DFT results

anatase TiO2 (I41/amd), Zn on Ti's site, charge -1, spin 1/2, about C2v symmetry, nucleus: Ti with 6 O at 1.84 to 2.07 Å, 2.07 Å from the atom with the most spin, mean of 2 alike / DFT-HSE06 (remark: this charge is never the stable one) / ⁴⁷Ti isotropic hyperfine coupling constant 3.42 MHz / ⁴⁷Ti anisotropic hyperfine coupling b (A∥ = a + 2b) -0.18 MHz / e²qQ/h of ⁴⁷Ti 18.7 MHz / nuclear quadrupole coupling asymmetry η 0.52 / atomic spin population (Voronoi partitioning) -0.022 electrons / s-projected spin magnetization within the atom's PAW sphere -0.001 electrons
antiferrodistortive SrTiO3, Tc at the Ti position (Tc_{Ti}), charge +1, spin 1, about C1 symmetry, nucleus: Ti with 6 O at 1.89 to 2.01 Å, 3.91 Å from the atom with the most spin / r2SCAN on HSE06 geometries (remark: hardly checked against measurements for such a metal; some of the distortion may be the host's own; in a test radical the isotropic part was over 25% off the all-electron value) / ⁴⁷Ti isotropic hyperfine coupling constant 0.89 MHz / ⁴⁷Ti anisotropic hyperfine coupling b (A∥ = a + 2b) -0.12 MHz
HfSiO4 (I41/amd), P on Si's site next to Ti on Hf's site, charge -2, spin 1/2, about C1 symmetry, nucleus: Ti with 7 O at 2.05 to 2.55 Å, part of the defect and with the most spin / r2SCAN on HSE06 geometries (remark: transition-metal guests' couplings missed their lab check; much of the isotropic part may be the PAW potential's error; the orbital term is left out, and may be large; in a test radical the isotropic part was over 25% off the all-electron value) / ⁴⁷Ti isotropic hyperfine coupling constant 27.9 MHz
4H-SiC, Si–Ti complex (Si_{C}–Ti_{Si}), 4H polytype, charge +1, spin 1/2, on the quasi-cubic site of C and the quasi-cubic site of Si, about C3v symmetry, nucleus: Ti with 4 C at 1.97 to 2.16 Å and 4 Si at 2.49 to 2.57 Å, part of the defect, 2.49 Å from the atom with the most spin / DD-PBE0 on HSE06 geometries (remark: transition-metal guests' couplings missed their lab check; much of the isotropic part may be the PAW potential's error; the orbital term is left out, and may be large) / ⁴⁷Ti isotropic hyperfine coupling constant 4.39 MHz
wurtzite AlN (P63mc), Ti on Al's site next to interstitial H, charge -2, spin 1, about Cs symmetry, nucleus: Ti with 1 H at 1.76 Å and 4 N at 2.11 to 2.19 Å, part of the defect and with the most spin / DD-PBE0 on HSE06 geometries (remark: transition-metal guests' couplings missed their lab check; much of the isotropic part may be the PAW potential's error; the orbital term is left out, and may be large) / ⁴⁷Ti isotropic hyperfine coupling constant 30.1 MHz